First-principles data

Within PBE, monoclinic silicon(IV) oxide (SiO$_{2}$) (C2) (+0.75% (001) biaxial strain) is found to have an energy relative to the unstrained structure of 0.582 meV/atom and a ⟨σ$_{∥}$⟩ (tension positive) of 0.902 GPa.
hexagonal LaRu$_{3}$Si$_{2}$ (P6/mmm) (+2% (10$\bar{1}$0) biaxial strain) was studied in PET-OMat-S (machine-learned potential), where its energy relative to the unstrained structure equals 12.11 meV/atom and its ⟨σ$_{∥}$⟩ (tension positive) equals 5.389 GPa.
Within PET-OMAD-S (machine-learned potential), PbSn4S5 (I4/mmm) (+1.5% biaxial strain in the (001) plane) is found to have an energy relative to the unstrained structure of 5.042 meV/atom and a ⟨σ$_{∥}$⟩ (tension positive) of 2.121 GPa.
WTi3CN3 (P3m1) (+1% uniaxial strain along [11-20]) was studied in GFN1-xTB (tight binding), where its energy relative to the unstrained structure equals 1.386 meV/atom and its tension-positive uniaxial stress equals 4.074 GPa.
trigonal ordered In$_{0.25}$Ga$_{0.75}$Sb (P3m1) (+3% (0001) biaxial strain) was studied in r2SCAN, where its energy relative to the unstrained structure equals 17.63 meV/atom and its ⟨σ$_{∥}$⟩ (tension positive) equals 2.908 GPa.
Within LDA, rock-salt stannous selenide (ε_[001] = +0.75%, uniaxial) is found to have an energy relative to the unstrained structure of 0.720 meV/atom and a tension-positive uniaxial stress of 1.151 GPa.
Within PET-MAD-S 1.6 (machine-learned potential), orthorhombic ordered W$_{0.6}$Mo$_{0.4}$ (Fmmm) (-1% (001) biaxial strain) is found to have an energy relative to the unstrained structure of 4.156 meV/atom and a ⟨σ$_{∥}$⟩ (tension positive) of -4.191 GPa.
Within vdW-DF-cx, alpha-mercury diiodide (P4$_{2}$/nmc) (-1.2% (001) biaxial strain) (remark: doubtful: it relaxed to a cell whose proportions differ from the given one's by over 8%) is found to have an energy relative to the unstrained structure of 0.460 meV/atom and a ⟨σ$_{∥}$⟩ (tension positive) of -0.181 GPa.
rhombohedral ordered LiGa$_{0.5}$Al$_{0.5}$Ge (R3m) (+5.4% shear deformation between [11$\bar{2}$0] and [0001]) was studied in PBEsol, where its energy relative to the unstrained structure equals 7.398 meV/atom and its shear stress τ equals 2.423 GPa.
Within PET-MAD-S 1.6 (machine-learned potential), W2C (Pbcn) (+0.8% uniaxial strain along [001]) is found to have an energy relative to the unstrained structure of 0.585 meV/atom and a tension-positive uniaxial stress of 1.919 GPa.
hexagonal ScNi$_{5}$ (P6/mmm) (-1.2% (10$\bar{1}$0) biaxial strain) was studied in SevenNet-0 (machine-learned potential), where its energy relative to the unstrained structure equals 3.485 meV/atom and its ⟨σ$_{∥}$⟩ (tension positive) equals -3.701 GPa.
Within PBE, InGaPSb (Pmm2) (-2.4% biaxial strain in the (100) plane) is found to have an energy relative to the unstrained structure of 11.65 meV/atom and a ⟨σ$_{∥}$⟩ (tension positive) of -2.715 GPa.
Within CHGNet 0.3.0 (machine-learned potential), C16 Zr2Ni (I4/mcm) (+3% biaxial strain in the (100) plane) is found to have an energy relative to the unstrained structure of 4.597 meV/atom and a ⟨σ$_{∥}$⟩ (tension positive) of 1.404 GPa.
Within PET-OMAD-S (machine-learned potential), Nb2Se3 (P21/m) (-2.4% uniaxial strain along [100]) is found to have an energy relative to the unstrained structure of 3.308 meV/atom and a tension-positive uniaxial stress of -2.204 GPa.
Within rigid-ion Morse (force field), tetragonal barium zirconium oxide (BaZrO$_{3}$) (I4/mcm) (ε_[001] = -1%, uniaxial) (remark: doubtful) is found to have an energy relative to the unstrained structure of 1.663 meV/atom and a tension-positive uniaxial stress of -3.673 GPa.
Within CHGNet 0.3.0 (machine-learned potential), CoZn (P-6m2) (+2.25% biaxial strain in the (0001) plane) is found to have an energy relative to the unstrained structure of 8.147 meV/atom and a ⟨σ$_{∥}$⟩ (tension positive) of 4.293 GPa.
Within r2SCAN, delta′-niobium(III) nitride (P6$_{3}$/mmc) ((11$\bar{2}$0) in-plane biaxial strain of -3%, no out-of-plane cell relaxation) (remark: doubtful: it includes the strain energy of another functional's geometry) is found to have an energy relative to the unstrained structure of 83.23 meV/atom.
TiTaW (Imma) (-1.2% uniaxial strain along [001]) was studied in EAM (force field), where its energy relative to the unstrained structure equals 1.279 meV/atom and its tension-positive uniaxial stress equals -1.858 GPa.
monoclinic ordered Sn$_{0.1}$Si$_{0.4}$Ge$_{0.5}$ (Cm) (+1.2% (010) biaxial strain) was studied in PBE, where its energy relative to the unstrained structure equals 3.157 meV/atom and its ⟨σ$_{∥}$⟩ (tension positive) equals 1.820 GPa.
Within rev-vdW-DF2, a sheet of Sn2Ge2SSe3 (-0.5% biaxial strain in its plane) is found to have an energy relative to the unstrained structure of 0.431 meV/atom and an average in-plane stress (tensile positive) of -0.496 N/m.
spinel zinc thiochromite (ε_[001] = -1%, uniaxial) was studied in PET-OMat-S (machine-learned potential), where its energy relative to the unstrained structure equals 0.407 meV/atom and its tension-positive uniaxial stress equals -0.739 GPa.
Within PET-OMAD-S (machine-learned potential), tetragonal lanthanum orthoniobate (LaNbO$_{4}$) (I4$_{1}$/a) (+1% (001) biaxial strain) is found to have an energy relative to the unstrained structure of 1.723 meV/atom and a ⟨σ$_{∥}$⟩ (tension positive) of 1.874 GPa.
Within PBE, PtCuAl3 (P3m1) (+2% biaxial strain in the (0001) plane) (remark: doubtful) is found to have an energy relative to the unstrained structure of 9.762 meV/atom.
monoclinic ordered YTa$_{0.5}$Nb$_{0.5}$O$_{4}$ (C2) (ε_[010] = -1.5%, uniaxial) was studied in PW91, where its energy relative to the unstrained structure equals 1.658 meV/atom and its tension-positive uniaxial stress equals -2.889 GPa.
Within PET-OMAD-S+D3(BJ) (machine-learned potential), rhombohedral ordered InSe$_{0.5}$S$_{0.5}$ (R3m) (-0.75% (0001) biaxial strain) is found to have an energy relative to the unstrained structure of 0.732 meV/atom and a ⟨σ$_{∥}$⟩ (tension positive) of -0.623 GPa.
orthorhombic ordered Cd$_{0.4}$Zn$_{0.6}$Se$_{0.8}$Te$_{0.2}$ (Imm2) (-1.5% (001) biaxial strain) was studied in revPBE, where its energy relative to the unstrained structure equals 1.974 meV/atom and its ⟨σ$_{∥}$⟩ (tension positive) equals -0.803 GPa.
Within PBEsol, rhombohedral ordered GeZr$_{0.5}$Ti$_{0.5}$O$_{3}$ (R3m) (ε_[0001] = +1.2%, uniaxial) is found to have an energy relative to the unstrained structure of 0.471 meV/atom and a tension-positive uniaxial stress of 1.223 GPa.
cubic tricesium antimonide (ε_[110] = -1%, uniaxial) was studied in PBE, where its energy relative to the unstrained structure equals 0.172 meV/atom and its tension-positive uniaxial stress equals -0.098 GPa.
An isolated sheet of ordered Sn$_{0.5}$Ge$_{0.5}$SSe (uniaxially strained by -2% along a shortest lattice vector) was studied in r2SCAN, where its energy relative to the unstrained structure equals 3.721 meV/atom and its in-plane uniaxial stress (+ tensile, − compressive) equals -1.566 N/m.
hexagonal perovskite caesium magnesium chloride (-4.5% (0001) biaxial strain) was studied in PBE, where its energy relative to the unstrained structure equals 16.32 meV/atom and its ⟨σ$_{∥}$⟩ (tension positive) equals -1.936 GPa.
MgZn3O4 (P3m1) (+1% biaxial strain in the (0001) plane) was studied in PET-OMat-S+D3(BJ) (machine-learned potential), where its energy relative to the unstrained structure equals 1.502 meV/atom and its ⟨σ$_{∥}$⟩ (tension positive) equals 1.958 GPa.
Within CHGNet 0.3.0+D3(BJ) (machine-learned potential), anosovite-type tritantalum pentanitride (-1.2% (001) biaxial strain) is found to have an energy relative to the unstrained structure of 4.398 meV/atom and a ⟨σ$_{∥}$⟩ (tension positive) of -4.406 GPa.